First-principles data

When HfCuAu (I4mm) is calculated with r²SCAN, the plasma energy ħω_p is 3.37 eV, the v_F,rms is 4.75 ×10⁵ m/s, the ρ_0 × λ is 21.8 ×10⁻¹⁶ Ω m², the plasma frequency along the direction where it is lowest is 2.86 eV, the largest intraband plasma frequency is 3.59 eV and the ρλ product along the best axis is 19.5 ×10⁻¹⁶ Ω m². We ran r²SCAN on ScCuAu4 (P4/mmm) and found that its plasma energy ħω_p is 5.76 eV, its v_F,rms is 8.04 ×10⁵ m/s, its ρ_0 × λ is 12.2 ×10⁻¹⁶ Ω m², its plasma frequency along the direction where it is lowest is 5.64 eV, its largest intraband plasma frequency is 5.99 eV and its ρλ product along the best axis is 10.8 ×10⁻¹⁶ Ω m². When AlMnIr2 (P4/mmm) is calculated with r²SCAN, the plasma energy ħω_p is 4.34 eV, the v_F,rms is 4.83 ×10⁵ m/s, the ρ_0 × λ is 13.8 ×10⁻¹⁶ Ω m², the plasma frequency along the direction where it is lowest is 4.06 eV, the largest intraband plasma frequency is 4.47 eV and the ρλ product along the best axis is 13.4 ×10⁻¹⁶ Ω m². When InRh2Te (P2_1/c) is calculated with r²SCAN, the plasma energy ħω_p is 2.54 eV, the v_F,rms is 4.10 ×10⁵ m/s, the ρ_0 × λ is 33.4 ×10⁻¹⁶ Ω m², the plasma frequency along the direction where it is lowest is 1.93 eV, the largest intraband plasma frequency is 3.29 eV and the ρλ product along the best axis is 21.3 ×10⁻¹⁶ Ω m². We ran r²SCAN on BiZr2Sc2As (I4mm) and found that its plasma energy ħω_p is 3.21 eV, its v_F,rms is 2.91 ×10⁵ m/s, its ρ_0 × λ is 15.7 ×10⁻¹⁶ Ω m², its plasma frequency along the direction where it is lowest is 2.29 eV, its largest intraband plasma frequency is 3.58 eV and its ρλ product along the best axis is 12.4 ×10⁻¹⁶ Ω m². When Ga4Au2Ca3 (C2/m) is calculated with r²SCAN, the plasma energy ħω_p is 3.69 eV, the v_F,rms is 5.24 ×10⁵ m/s, the ρ_0 × λ is 20.9 ×10⁻¹⁶ Ω m², the plasma frequency along the direction where it is lowest is 2.64 eV, the largest intraband plasma frequency is 4.40 eV and the ρλ product along the best axis is 14.9 ×10⁻¹⁶ Ω m². We ran r²SCAN+U on CaFeO3 (Pnma) and found that its plasma energy ħω_p is 2.79 eV, its v_F,rms is 5.26 ×10⁵ m/s, its ρ_0 × λ is 35.7 ×10⁻¹⁶ Ω m², its plasma frequency along the direction where it is lowest is 2.76 eV, its largest intraband plasma frequency is 2.83 eV and its ρλ product along the best axis is 34.6 ×10⁻¹⁶ Ω m². When ZnSc3C (Imma) is calculated with r²SCAN, the plasma energy ħω_p is 2.05 eV, the v_F,rms is 1.80 ×10⁵ m/s, the ρ_0 × λ is 23.9 ×10⁻¹⁶ Ω m², the plasma frequency along the direction where it is lowest is 1.64 eV, the largest intraband plasma frequency is 2.36 eV and the ρλ product along the best axis is 17.3 ×10⁻¹⁶ Ω m². We ran r²SCAN on Nb10Si3B3 (Fmm2) and found that its plasma energy ħω_p is 2.67 eV, its v_F,rms is 4.12 ×10⁵ m/s, its ρ_0 × λ is 30.2 ×10⁻¹⁶ Ω m², its plasma frequency along the direction where it is lowest is 2.61 eV, its largest intraband plasma frequency is 2.74 eV and its ρλ product along the best axis is 27.3 ×10⁻¹⁶ Ω m². We ran r²SCAN on CrV4Si3 (I4/mcm) and found that its plasma energy ħω_p is 1.75 eV, its v_F,rms is 1.51 ×10⁵ m/s, its ρ_0 × λ is 26.9 ×10⁻¹⁶ Ω m², its plasma frequency along the direction where it is lowest is 1.61 eV, its largest intraband plasma frequency is 2.00 eV and its ρλ product along the best axis is 21.5 ×10⁻¹⁶ Ω m². We ran r²SCAN on PdNiSrGe2 (I-4m2) and found that its plasma energy ħω_p is 5.09 eV, its v_F,rms is 5.64 ×10⁵ m/s, its ρ_0 × λ is 11.1 ×10⁻¹⁶ Ω m², its plasma frequency along the direction where it is lowest is 4.96 eV, its largest intraband plasma frequency is 5.15 eV and its ρλ product along the best axis is 10.2 ×10⁻¹⁶ Ω m². We ran r²SCAN on ordered ScSe0.25S0.75 (Pm-3m) and found that its plasma energy ħω_p is 6.15 eV, its v_F,rms is 7.06 ×10⁵ m/s and its ρ_0 × λ is 9.46 ×10⁻¹⁶ Ω m².